Calculated properties

| Compound | Symmetry | System | Method | Remark | Result |
|---|---|---|---|---|---|
| Be3 Mg3 Ni1 O8 | No. 12 | - | PBEsol+U | doubtful: the cell and its end members may not have kept one structure | enthalpy of mixing ΔH$_{mix}$ from the Fm-3m end members Mg$_6$NiO$_8$ and Be$_6$NiO$_8$ 111.3 meV atom⁻¹ |
| Ba1 Cu2 O3 Sr1 | No. 2 | - | HLE16 | - | calculated band-gap energy 2.78 eV |
| La2In2Zn2TeSe5 | Pm | - | HSE06 | - | average volume per atom 32.1 Å³ per atom |
| AlSCl | - | neutral Al vacancy in a sheet, 36-atom cell | HSEsol | - | calculated largest E$_g$ near the Fermi energy 2.736 eV; calculated ε(lowest unoccupied) − ε(highest occupied) 2.010 eV; maximum spin magnetic moment on a single atom 0.703 μB |
| S4 Te2 V1 Zr2 | No. 8 | 2D slab, layer number N = 1 | r2SCAN | doubtful: it includes the strain energy of another functional's geometry | ΔH$_f$ -1.28 eV per atom |
| Au2 Pd1 Sn6 | No. 12 | (100) face, film thickness 20.2 Å | HSE12s | - | density of states N(E) averaged over approximately E$_F$ ± 0.2 eV 0.392 states/eV per atom |
| Bi1 Li1 Sr1 | No. 62 | - | B3LYP | - | calculated largest E$_g$ near the Fermi energy 1.629 eV; calculated ε(lowest unoccupied) − ε(highest occupied) 1.629 eV |
| Mo9 Ta2 | No. 2 | - | r2SCAN | - | length of lattice vector a 3.175 Å; unit-cell parameter b 7.097 Å; c 8.247 Å |
| Al2 Co4 Ge3 Si1 | No. 8 | - | PBEsol | - | density of states N(E) averaged over approximately E$_F$ ± 0.4 eV 0.413 states/eV per atom; enthalpy of mixing ΔH$_{mix}$ from the P-3m1 end members Co$_2$AlSi$_2$ and Co$_2$AlGe$_2$ 8.927 meV atom⁻¹ |
| barium indate | No. 15 | Va$_\text{Ba}^{0}$ (site 2 of 2), supercell size: 36 atoms | LDA | doubtful: the moment doesn't fit the electron count, so bands are partly filled on this k-mesh | M$_{tot}$ per cell 1.863 μB; maximum spin magnetic moment on a single atom 0.553 μB |
| Cr4 Ga1 Nb1 | No. 216 | Cr$_\text{Ga}^{0}$, supercell size: 24 atoms | r2SCAN | - | mean outward relaxation of the nearest neighbours around the defect 0.010 Å; greatest distance moved by any host atom 0.016 Å |
| Fe5 Ni2 Pd1 Pt2 | No. 123 | - | r2SCAN | - | density of states N(E) averaged over approximately E$_F$ ± 0.2 eV 0.618 states/eV per atom; DOS spin polarization near E$_F$ -53.31 %; maximum spin magnetic moment on a single atom 3.159 μB |
| B1 Pt1 V1 | No. 63 | (001) face, film thickness 4.4 Å | HSE06 | - | calculated band-gap energy 0.00 eV |
| cobalt(III) chloride | No. 12 | Sn$_\text{Co}$, 1 out of 8 | r2SCAN | doubtful: it includes the strain energy of another functional's geometry | energy of substitution 0.90 eV |
| O6 Sn1 Ta2 | No. 15 | Bi$_\text{Ta}$, 1 out of 8 | HSE06 | - | length of lattice vector a 17.34 Å; unit-cell parameter b 4.887 Å; c 5.593 Å; mean distance between the dopant and its 6 nearest neighbours 2.081 Å; change in cell volume per atom 1.310 % |
| SrAgCuGe2 | I-4m2 | Al substituting for Ge, 25% Al | r2SCAN | - | length of lattice vector a 4.413 Å; c 10.36 Å; mean distance between the dopant and its 5 nearest neighbours 2.568 Å; change in cell volume per atom 0.736 % |